Simulation summary

bare RuAl(110) surface, Zr atom (bonded to 4 N, and to Al of the surface) of intact adsorbed Zr(NMe2)4, coverage 1.00 per nm²; RPBE ΔSCF on r2SCAN+rVV10 geometries (remark: not checked against measurements; less sure for a transition metal in a compound); core-level Zr 3d5/2 binding-energy shift (relative to Zr bonded to 4 N in gaseous Zr(NMe2)4, after adding the adsorbate-free surface's work function) -0.54 eV
H_i near the SiO2/GaN interface, both polar faces of GaN, 5.0 Å into the GaN from interface 1, the Ga face, (0001), of GaN against SiO2, bonded to 1 N at charge +1, bonded to 3 Ga at charge -1; TASK (remark: one site in one model; one charge is only metastable; the same calculation in HSE06 missed its lab check); ε(+1/0) − E_VBM, GaN 3.51 eV
NiAl [Pm-3m], P migration by the interstitial mechanism, under 1 bar each of PH3 and H2, as if the solution stayed dilute and no compound formed; r2SCAN + harmonic transition-state theory (remark: not checked against measurements); base-10 logarithm of the permeability in atoms per meter per second at 100 °C -36.3; base-10 logarithm of the permeability in atoms per meter per second at 400 °C -9.8; base-10 logarithm of the permeability in atoms per meter per second at 800 °C 2.5
Ta(NtBu)(NEt2)3 adsorbed on bare Ir(111), coverage 0.63 per nm², intact; r2SCAN+rVV10 (remark: this method missed its lab check); adsorption energy E_ads (negative = exothermic) -3.29 eV
amorphous Si3N4 with 4.3 NH2 and 4.3 NH per nm², carrying the product of Ru(tmm)(CO)3 → Ru(tmm)(CO)2* + CO, reaction Ru(tmm)(CO)2* + H2 → Ru(tmm)(CO)2(H2) (which leaves the surface), 1.16 nm² cell, gas at 10 Pa; transition-state theory on ωB97M-V//r2SCAN+rVV10 (remark: not checked against measurements; a higher saddle may lie on the way; its edge-sharing tetrahedra may be unusually reactive; one patch of a glass that a learned potential made; the slab has a lower form); log10 of the net rate per site in s⁻¹ at 150 °C, ignoring competing reactions -6.7; log10 of the net rate per site in s⁻¹ at 250 °C, ignoring competing reactions -4.6; log10 of the net rate per site in s⁻¹ at 350 °C, ignoring competing reactions -3.1; log10 of the net rate per site in s⁻¹ at 450 °C, ignoring competing reactions -2.0
silicon (100)-(2×1) surface whose dimers each carry one NH2 and one H, with NH2 always on the same side of the row, etch step (*Si)2(*SiH)Si(NH2) + HF(g) + H2O(g) → (*Si)2SiF(NH2) + *SiH2 + H2O(g) (HF breaking the Si-Si dimer bond, with H2O as the proton's relay), 1.18 nm² cell; transition-state theory on RPBE//r2SCAN+rVV10 (remark: r2SCAN+rVV10 missed its lab check on barriers); log10(k/s⁻¹) for barrier crossing from the adsorbed state at 25 °C -21.3; log10(k/s⁻¹) for barrier crossing from the adsorbed state at 250 °C -6.9; log10(k/s⁻¹) for barrier crossing from the adsorbed state at 600 °C 0.8
added Cu atom in a-Na2Si2O5, mean over cells' lowest sites; DD-PBE0 on r2SCAN geometries (remark: not checked against measurements; a learned potential made the glass); E(+1/+2) - E_VBM 3.86 eV; E(-1/+1) - E_VBM 6.07 eV
ZB GaAs, Zr_Ga, charge +1, atom: As with 3 Ga at 2.48 Å and 1 Zr at 2.60 Å, 2.6 Å from the defect; r²SCAN; ground-state partial charge on arsenic from Bader analysis -0.91 e; shift in the QTAIM atomic charge of As from its value in the defect-free crystal -0.24 e
O vacancy with added N near the amorphous HfO2/amorphous In2O3 interface, 6.5 Å into the amorphous In2O3 from interface 1; HISS (remark: one site in one model; a lower structure may be missing; includes a wider rearrangement of the stack; not checked against measurements); energy required to remove the N atom to a free atom, with the Fermi level at the VBM of amorphous In2O3 9.62 eV; N binding energy with EF at midgap of a-In2O3 (free-atom reference, positive = bound) 6.66 eV; nitrogen binding energy (positive when bound, relative to the free atom) for EF at the bottom of the conduction band of amorphous In2O3 3.70 eV
first activated complex in the rupture of the Si–N bond of Si(NH2)2F–NHSiH3 (a cluster mimicking silicon nitride) by OH⁻ in aqueous medium, 1 further explicit water, etchant at 1 mol/L, associative path; at this point: Si-O forms; ωB97M-V/SMD//B3LYP-D4; Wiberg bond order (WBO) of the silicon–nitrogen bond to the leaving group 0.75; IAO charge on the central Si atom 1.82 e; IAO charge q(N) of the leaving atom -1.20 e; Wiberg bond index of the forming Si–O bond 0.13
the aqueous oxidation of the Si-H bond of Si-H at a corner of a ten-atom cage cut from silicon and capped with H, as on a (111) face (a cluster model of silicon) by H2O2, 3 further explicit waters, etchant at 1 mol/L, multistep oxidation; ωB97M-V/SMD//B3LYP-D4 (remark: this method missed its lab check); ΔG‡ at 25 °C (maximum rise in G from the reactants or any prior minimum) 145.6 kJ/mol; lg(k/s⁻¹) per bond from Eyring theory at 25 °C and c(etchant) = 1 mol/L -12.7; log_10 of the per-bond second-order Eyring rate constant (M⁻¹ s⁻¹) at 25 °C in the dilute limit -12.7
SiO2 on Si(001) under 1.5% biaxial tension, Si atom (bonded to 1 H at 1.46 Å, 1 O at 1.64 Å and 2 Si at 2.35 to 2.36 Å; 0.7 Å into the Si from the interface) in a stack; r2SCAN ΔSCF on HSE06 geometries (remark: atoms' shifts narrowly missed their lab check; one small model of the interface; the frozen core made Si's shifts 12% too large in test molecules); Si 2p binding energy shift relative to the average inside the Si layer 0.96 eV